Computed values

A neutral aluminum antisite on the ruthenium site (next to 4 Al, 9 Cu and 1 Ru) in Ru2Cu7Al3 intermetallic (P3m1, no. 156) (36-atom cell) was studied in r2SCAN+SOC, where its D(E) averaged from about 0.4 eV below to about 0.4 eV above E_F equals 0.414 states/eV per atom.

A palladium-on-platinum substitution in La6Ir2PtNi intermetallic (R3, no. 146) (1 in 4) was studied in r2SCAN, where its D(E) averaged from about 0.4 eV below to about 0.4 eV above E_F equals 0.737 states/eV per atom.

CrPt intermetallic (P4/mmm, no. 123) was studied in PBEsol (remark: not the ground state), where its D(E) averaged from about 0.4 eV below to about 0.4 eV above E_F equals 1.163 states/eV per atom, its spin polarisation of the electronic states near the Fermi level equals 24.28 % and its largest single-site spin moment (m_max) equals 0.757 μB. Experiment gives CrPt (CuAu (L1_0) type, P4/mmm) an ordered moment of 2.24 μB (for Cr, 298 K, neutron diffraction).

Within optB88-vdW, TaCoNiSi3 (R3m) (remark: doubtful: the average over energy may be far from the value at the Fermi level itself, and can even change the other way) is found to have a D(E) averaged from about 0.4 eV below to about 0.4 eV above E_F of 0.253 states/eV per atom.

A neutral C vacancy in Ta4C2SiGe (P-6m2) (32-atom cell) was studied in r2SCAN+SOC, where its D(E) averaged from about 0.4 eV below to about 0.4 eV above E_F equals 0.373 states/eV per atom.

Within r2SCAN+rVV10, Rh4Pt5 (I4/mmm) is found to have a D(E) averaged from about 0.4 eV below to about 0.4 eV above E_F of 1.564 states/eV per atom.

the platinum nickel germanide Pt2Ni12Ge7 (P-6, no. 174) was studied in LDA, where its D(E) averaged from about 0.4 eV below to about 0.4 eV above E_F equals 0.474 states/eV per atom.

Within r2SCAN, neutral interstitial carbon in potassium hafnium tantalum oxide K3HfTa2O9 (P-3m1, no. 164) (45-atom cell) (remark: doubtful: the average over energy may be far from the value at the Fermi level itself, and can even change the other way) is found to have a D(E) averaged from about 0.4 eV below to about 0.4 eV above E_F of 0.061 states/eV per atom.